Calculations on the vacancy-N pair (Vac_Ga–N_O) in β-gallium sesquioxide (Ga site with 4 O neighbours at a mean 1.84 Å and O site with 3 Ga neighbours at a mean 1.87 Å, magnetic moment 0 μ_B at q = +2 and 1 μ_B at q = +1) with HISS + one-dimensional multiphonon theory with HSE06 coupling (remark: one charge is never the lowest (negative U); the same atoms are lower as another defect; it has rearranged away from the named sites; from an extrapolated curve; such values missed their lab check badly, and real capture can be far faster) yield a direct multiphonon capture cross-section at 300 K (electron capture at charge +2) of 9e-15 cm².

Calculations on the vacancy-Zn pair (Vac_Al–Zn_Al) in w-aluminium nitride (total magnetic moment 3 μB for q = -1 and 2 μB for q = -2) with r2SCAN + one-dimensional multiphonon theory with HSE06 coupling (remark: the spin is unsure; the pair isn't bound at some charges; from an extrapolated curve; other routes probably dominate; such values missed their lab check badly, and real capture can be far faster) yield a direct multiphonon capture cross-section at 300 K (hole capture at charge -2) of 4.5e-19 cm².

With r2SCAN + one-dimensional multiphonon theory with HSE06 coupling, we obtain for interstitial Ta in α-Al2O3 [R-3c] (net spin 0 μB at charge +3 and 1 μB at charge +2, in a metastable form at charge +2) (remark: one charge is never the lowest (negative U); it has rearranged away from the named sites; from an extrapolated curve; other routes probably dominate; such values missed their lab check badly, and real capture can be far faster) a direct multiphonon capture cross-section at 300 K (electron capture at charge +3) of 1.3e-16 cm².

With HSE06 + one-dimensional multiphonon theory, we obtain for Si on C's site next to interstitial H in 4H-SiC [P63mc] (on the hexagonal site of C, net spin 1 μB at charge 0 and 0 μB at charge -1, in a metastable form at charge -1) (remark: one charge is never the lowest (negative U); such values missed their lab check badly, and real capture can be far faster) a direct multiphonon capture cross-section at 300 K (electron capture at charge 0) of 7.9e-16 cm², a direct multiphonon capture cross-section at 150 K (electron capture at charge 0) of 1e-15 cm², a direct multiphonon capture cross-section at 450 K (electron capture at charge 0) of 7.8e-16 cm², a direct multiphonon capture coefficient at 300 K (electron capture at charge 0) of 1.6e-08 cm³/s and an activation energy of the capture cross-section near 300 K (electron capture at charge 0) of 0.00 eV.

Calculations on the H-Si pair (Hᵢ–Si_Hf) in monoclinic hafnium(IV) oxide [#14] (total magnetic moment 1 μB for q = 0 and 0 μB for q = -1) with r2SCAN + one-dimensional multiphonon theory with HSE06 coupling (remark: one charge is never the lowest (negative U); one vibration describes it poorly; the host also self-traps holes; from an extrapolated curve; near or past the s-wave limit, so it only shows fast capture; such values missed their lab check badly, and real capture can be far faster) yield a direct multiphonon capture cross-section at 300 K (hole capture at charge -1) of 2.1e-13 cm².

Calculations on Ge on Ga's site next to Mn on Ga's site in wurtzite GaN [P63mc] (net spin 3 μB at charge +2 and 4 μB at charge +1) with DD-r2SCAN + one-dimensional multiphonon theory with HSE06 coupling (remark: the pair isn't bound at some charges; from an extrapolated curve; such values missed their lab check badly, and real capture can be far faster) yield a direct multiphonon capture cross-section at 300 K (hole capture at charge +1) of 1.4e-16 cm².

With HISS + one-dimensional multiphonon theory with HSE06 coupling, we obtain for a substitutional Sb impurity at the La site in hexagonal lanthanum sesquioxide [#164] (total spin moment of 1 μB in the -1 charge state and 0 μB in the -2 charge state, with a metastable structure in the -1 charge state) (remark: one charge is never the lowest (negative U); depends on where the coupling is taken; such values missed their lab check badly, and real capture can be far faster) a direct multiphonon capture cross-section at 300 K (electron capture at charge -1) of 4.1e-18 cm².

With DD-r2SCAN + one-dimensional multiphonon theory with HSE06 coupling, we obtain for a substitutional Ni impurity at the Zn site in wurtzite zinc monoxide [#186] (total magnetic moment 3 μB for q = +1 and 2 μB for q = 0) (remark: from an extrapolated curve; other routes probably dominate; such values missed their lab check badly, and real capture can be far faster) a direct multiphonon capture cross-section at 300 K (electron capture at charge +1) of 7.4e-20 cm².

Calculations on a substitutional Li impurity at the Ga site in zinc-blende gallium monophosphide (total magnetic moment 1 μB for q = -1 and 0 μB for q = -2) with HISS + one-dimensional multiphonon theory with HSE06 coupling (remark: from an extrapolated curve; other routes probably dominate; such values missed their lab check badly, and real capture can be far faster) yield a direct multiphonon capture cross-section at 300 K (hole capture at charge -2) of 3.7e-14 cm².